{"formula": "A15 Nb3Si", "sg": "Pm-3n", "case": "Hf substituting for Nb, 1 in 24", "xc": "r²SCAN", "N(E) within ~0.4 eV of E_F [states/eV per atom]": 1.019}
{"formula": "Ti3TaGa2N2", "sg": "P3m1", "case": "W_Ti center (site 2 of 3), 1 of 12 replaced", "xc": "r2SCAN+rVV10", "N(E) within ~0.4 eV of E_F [states/eV per atom]": 0.421}
{"formula": "Ca3Ag2Al9", "sg": "C2/m", "case": "Ge_Al center (8-fold site), 1 of 18 replaced", "xc": "LDA", "N(E) within ~0.4 eV of E_F [states/eV per atom]": 0.337}
{"formula": "PtPd2Al", "sg": "Fmmm", "case": "Pt_Al[0] center, 32-atom host supercell", "xc": "OFR2", "N(E) within ~0.4 eV of E_F [states/eV per atom]": 0.750}